optB88-vdW gives orthorhombic PdGe (at 7.5 GPa) a density of states within about 0.2 eV of the Fermi level of 0.237 states/eV per atom.

HSE06+D3(BJ) gives IrSnS4 (P2/m, no. 10) a density of states within about 0.2 eV of the Fermi level of 0.251 states/eV per atom, a shear modulus (Hill average) of 46.93 GPa, a Young's modulus (Hill average) of 117.3 GPa and a Poisson's ratio (Hill average) of 0.250.

BEEF-vdW gives Mo3TaC2N2 (R-3m, no. 166) (on the lattice of Zr3TaC2N2) a density of states within about 0.2 eV of the Fermi level of 0.820 states/eV per atom.

DFT (r2SCAN) predicts that NbRhCo4 (F-43m) (spins up-up-down-down) has a density of states within about 0.2 eV of the Fermi level of 1.273 states/eV per atom and a largest spin moment on one atom of 1.211 μB.

DFT-LDA predicts that TaCo2Al3 (P4/mmm, no. 123) has a density of states within about 0.2 eV of the Fermi level of 0.501 states/eV per atom.

rev-vdW-DF2 predicts that Pd2Cu2Sn (C2/m, no. 12) (+2% biaxial strain in the (001) plane) has a density of states within about 0.2 eV of the Fermi level of 0.397 states/eV per atom.

vdW-DF-cx predicts that Nb3MoC4 (R-3m, no. 166) has a density of states within about 0.2 eV of the Fermi level of 0.408 states/eV per atom.

SCAN+rVV10 gives Y4AuCd (P4/mmm, no. 123) a density of states within about 0.2 eV of the Fermi level of 1.604 states/eV per atom.

DFT (PBEsol) gives layered LiNiO2 (R-3m, no. 166) (at 2 GPa) a density of states within about 0.2 eV of the Fermi level of 0.594 states/eV per atom, a mean Fermi velocity of 1.659 10⁵ m/s, a spin polarisation near the Fermi level of 99.89 % and a largest spin moment on one atom of 0.735 μB.

hybrid DFT (HSE06) gives Mo5Pt3Ni2 (Cm) (at 10 GPa) a density of states within about 0.2 eV of the Fermi level of 0.548 states/eV per atom.

DFT (PBEsol) predicts that PtNi4Al5 (P4/m) (-3% biaxial strain in the (001) plane) has a density of states within about 0.2 eV of the Fermi level of 0.398 states/eV per atom, an energy relative to the unstrained cell of 7.603 meV/atom and a mean in-plane stress, positive in tension of -2.617 GPa.

r2SCAN+D3(BJ)-ATM predicts that V5Al2C3 (R-3m, no. 166) (+1.5% shear strain between [1-100] and [11-20]) has a density of states within about 0.2 eV of the Fermi level of 0.501 states/eV per atom.

r2SCAN+SOC predicts that Cu8SnGe (P422, no. 89) (+1% uniaxial strain along [110], other dimensions held) has a density of states within about 0.2 eV of the Fermi level of 0.239 states/eV per atom, an energy relative to the unstrained cell of 0.771 meV/atom and a uniaxial stress, positive in tension of 1.730 GPa.

DFT (PBEsol) gives Sr2Cu2CdGe3 (Amm2) a density of states within about 0.2 eV of the Fermi level of 0.496 states/eV per atom.

DFT (PBEsol) gives MoN (Pnma, no. 62) (-1.6% uniaxial strain along [001]) a density of states within about 0.2 eV of the Fermi level of 0.418 states/eV per atom, an energy relative to the unstrained cell of 3.513 meV/atom and a uniaxial stress, positive in tension of -7.205 GPa.

DFT-LDA gives YAgAl (P63/mmc, no. 194) (remark: doubtful: the average over energy may be far from the value at the Fermi level itself, and can even change the other way) a density of states within about 0.2 eV of the Fermi level of 0.673 states/eV per atom.